We ran r2SCAN+rVV10 on tetragonal MnGa (001) on orthorhombic LaScO3 (001), lattice match 2 (remark: this method failed a lab check: work of separation) and found that its separation work is 1.53 J/m2.

We ran r2SCAN+rVV10 on Fm-3m ZrN(100) on P-4m2 Ga2AsP(100) [zincblende (110)] (remark: this method failed a lab check: work of separation) and found that its separation work is 1.27 J/m2.

We ran r2SCAN+rVV10 on hexagonal AgCoO2 (10-12) on trigonal Te (10-10) and found that its separation work is 1.01 J/m2, its closest atomic contact across the interface is 2.00 Å and its potential step due to the interface dipole is 0.837 eV.

When fcc Pt (100) on β-Mo2N (001), lattice match 3 is calculated with r2SCAN+rVV10, the separation work is 4.32 J/m2, the closest atomic contact across the interface is 2.50 Å and the contact potential difference (CPD) is 2.05 eV.

When orthorhombic BiTi8O7 (010) on orthorhombic RuP2 (010) is calculated with r2SCAN+rVV10 (remark: this method failed a lab check: work of separation), the separation work is 1.80 J/m2.

We ran r2SCAN+rVV10 on TiSi2-type RuAl2 (001) on rhombohedral Al2O3 (0001) and found that its separation work is 1.68 J/m2, its closest atomic contact across the interface is 2.34 Å and its potential step due to the interface dipole is 1.25 eV.

When orthorhombic Ag2O3 (010) on hexagonal MoSe2 (0001) is calculated with r2SCAN+rVV10, the separation work is 0.617 J/m2, the closest atomic contact across the interface is 1.69 Å and the potential step due to the interface dipole is 1.42 eV.

When Ag (111) deposited on TeO2 (101) is calculated with r2SCAN+rVV10 (remark: this method failed a lab check: a work of adhesion's change between two substrates), the ideal work of separation (W_sep) is 0.590 J/m2, the W_adh (upper limit 2 × metal surface energy) is 0.589 J/m2 and the equilibrium wetting angle θeq is 122 deg.

When orthorhombic AgCuS (010) on tetragonal BiOBr (001) is calculated with r2SCAN+rVV10, the separation work is 0.324 J/m2, the closest atomic contact across the interface is 3.50 Å and the potential step due to the interface dipole is -0.264 eV.

When cubic ScPd3 (110) on cubic ZnSe (110) is calculated with r2SCAN+rVV10 (remark: this method failed a lab check: work of separation), the separation work is 2.07 J/m2.

When tetragonal MoSi2 (001) on triclinic HfZrO4 (001) [baddeleyite (001)] is calculated with r2SCAN+rVV10 (remark: this method failed a lab check: work of separation), the separation work is 1.61 J/m2.

When hexagonal Mg (0001) on hexagonal NaO (0001), lattice match 2 is calculated with r2SCAN+rVV10 (remark: this method failed a lab check: work of separation), the separation work is 3.03 J/m2.

When F-43m CdTe(100) on Pnma Ca2Ge(100) is calculated with r2SCAN+rVV10, the separation work is 1.51 J/m2, the closest atomic contact across the interface is 2.68 Å and the potential step due to the interface dipole is 2.88 eV.

When NiAl (110) deposited on Nb2C (01−12) is calculated with r2SCAN+rVV10, the ideal work of separation (W_sep) is 3.10 J/m2, the W_adh (upper limit 2 × metal surface energy) is 3.10 J/m2, the equilibrium wetting angle θeq is 56.7 deg and the interfacial spacing d is 1.87 Å.

We ran r2SCAN+rVV10 on bcc Na (110) on rhombohedral CdCN2 (01-12) (remark: this method failed a lab check: work of separation) and found that its separation work is 0.633 J/m2.

When orthorhombic LaOS (201) on cubic AgBr (100) is calculated with r2SCAN+rVV10, the separation work is 0.716 J/m2, the closest atomic contact across the interface is 2.26 Å and the potential step due to the interface dipole is -0.153 eV.